Calculated properties

Within LDA, MoGe (space group Cmcm) (on the lattice of MoSi) is found to have a density of states within about 0.2 eV of the Fermi level of 0.601 states/eV per atom and a mean Fermi velocity of 3.579 10⁵ m/s.
SrCuAsF (space group No. 129) was studied in vdW-DF2, where its density of states within about 0.2 eV of the Fermi level equals 0.483 states/eV per atom, its shear modulus (Hill average) equals 23.25 GPa, its Young's modulus (Hill average) equals 60.76 GPa, its elastic constant C11 equals 96.91 GPa, its elastic constant C12 equals 29.89 GPa and its elastic constant C13 equals 41.96 GPa.
WZrO4 (space group Imm2) was studied in SOGGA, where its density of states within about 0.2 eV of the Fermi level equals 0.641 states/eV per atom.
TaPt5 (space group No. 65) (at 2 GPa) was studied in rVV10, where its density of states within about 0.2 eV of the Fermi level equals 0.750 states/eV per atom.
Within r2SCAN, WAlO4 (space group No. 65) (-4.5% uniaxial strain along [001], other dimensions held) is found to have a density of states within about 0.2 eV of the Fermi level of 0.145 states/eV per atom, an energy relative to the unstrained cell of 33.55 meV/atom and a uniaxial stress, positive in tension of -25.40 GPa.
Within r2SCAN, BaIr2Cu (space group No. 160) (-2.4% biaxial strain in the (0001) plane) is found to have a density of states within about 0.2 eV of the Fermi level of 0.955 states/eV per atom, a mean Fermi velocity of 2.771 10⁵ m/s, an energy relative to the unstrained cell of 31.91 meV/atom and a mean in-plane stress, positive in tension of -9.646 GPa.
Sc3MgAg2 (space group No. 123) was studied in r²SCAN+SOC, where its density of states within about 0.2 eV of the Fermi level equals 0.810 states/eV per atom.
B3Al2P4As (space group No. 160) was studied in PBEsol, where its density of states within about 0.2 eV of the Fermi level equals 0.128 states/eV per atom.
Within PBEsol, La2Ni4ZnGe3 (space group No. 115) is found to have a density of states within about 0.2 eV of the Fermi level of 0.655 states/eV per atom.
Within AM05, LaNiAl4Ge2 (space group R-3m) (-2% biaxial strain in the (0001) plane) is found to have a density of states within about 0.2 eV of the Fermi level of 0.233 states/eV per atom.
Within AM05, ordered GaAs0.2Sb0.8 (space group No. 160) is found to have a density of states within about 0.2 eV of the Fermi level of 0.035 states/eV per atom.
Within WC, ordered Ti0.5Hf0.5C (space group No. 166) is found to have a density of states within about 0.2 eV of the Fermi level of 0.152 states/eV per atom and a mean Fermi velocity of 5.705 10⁵ m/s.
Within r2SCAN, TiPd2In (space group P4/mmm) is found to have a density of states within about 0.2 eV of the Fermi level of 0.519 states/eV per atom, a mean Fermi velocity of 3.725 10⁵ m/s, a Drude plasma energy (mean over directions) of 3.978 eV, a Drude plasma energy (in the basal plane) of 4.456 eV, a Drude plasma energy (along c) of 2.785 eV and a resistivity times mean free path, ρλ (mean over directions) of 16.93 10⁻¹⁶ Ω m².
In3Sn2 (space group P-3m1) was studied in SOGGA11, where its density of states within about 0.2 eV of the Fermi level equals 0.492 states/eV per atom, its elastic constant C11 equals 44.71 GPa, its elastic constant C12 equals 47.97 GPa, its elastic constant C13 equals 42.87 GPa, its elastic constant C33 equals 54.95 GPa and its elastic constant C44 equals 11.06 GPa.
Within LDA, AuCu4Sn (space group No. 216) is found to have a density of states within about 0.2 eV of the Fermi level of 0.353 states/eV per atom.
Ta3Ti2CN4 (space group No. 187) (on the lattice of Ta3V2CN4) was studied in PBEsol, where its density of states within about 0.2 eV of the Fermi level equals 0.521 states/eV per atom, its spin polarisation near the Fermi level equals 4.52 % and its largest spin moment on one atom equals 0.072 μB.
cubic triniobium tin (-0.8% uniaxial strain along [001]) was studied in LDA, where its density of states within about 0.2 eV of the Fermi level equals 1.423 states/eV per atom.
In5N4 (space group R-3m) (on the lattice of Sc5N4) was studied in LDA, where its density of states within about 0.2 eV of the Fermi level equals 0.068 states/eV per atom.
LaPt3Cu2 (space group No. 191) (on the lattice of LaNi3Cu2) was studied in SG4, where its density of states within about 0.2 eV of the Fermi level equals 0.488 states/eV per atom.
Ga4SeTe5 (space group R-3m) was studied in r²SCAN+rVV10, where its density of states within about 0.2 eV of the Fermi level equals 0.408 states/eV per atom.
Within HSE06, Ti4SnC2Se (space group P-6m2) is found to have a density of states within about 0.2 eV of the Fermi level of 0.349 states/eV per atom.
Mo2AlRh (space group No. 139) was studied in LDA, where its density of states within about 0.2 eV of the Fermi level equals 0.590 states/eV per atom and its mean Fermi velocity equals 5.500 10⁵ m/s.
Within vdW-DF-cx, Zr2WRh (space group No. 123) is found to have a density of states within about 0.2 eV of the Fermi level of 0.687 states/eV per atom and a mean Fermi velocity of 3.741 10⁵ m/s.
Hf2TaCu (space group No. 123) was studied in optPBE-vdW, where its density of states within about 0.2 eV of the Fermi level equals 1.023 states/eV per atom and its mean Fermi velocity equals 3.221 10⁵ m/s.